Calculated properties

formula & symmetry & method & NLO coefficient d_powder [pm/V] & largest nonlinear optical coefficient d with fundamental and second harmonic polarised in the same direction [pm/V] & Miller's ratio [pm/V] \\
\hline
Ga2GeS & I-42d & r2SCAN meta-GGA & 88.4 & 121 & 0.086 \\
Sc2WO6 & P321 & r2SCAN meta-GGA & 0.82 & 1.19 & 0.014 \\
Ba2YAlS5 & Cmc21 & r2SCAN meta-GGA & 2.69 & 4.33 & 0.047 \\
Ba2Si5N8 & Pmn21 & r2SCAN meta-GGA & 1.95 & 2.81 & 0.042 \\
Sr(BrO3)2 & Cc & r2SCAN meta-GGA & 1.54 & 2.90 & 0.229 \\
plumboselite (Pb3O2(SeO3)) & Cmc21 & r2SCAN meta-GGA & 5.54 & 9.11 & 0.084 \\
CuAlP2S6 & R3 & r2SCAN meta-GGA & 5.12 & 7.31 & 0.035 \\
In2Se5 & Cc & r2SCAN meta-GGA & 38.3 & 91.9 & 0.127 \\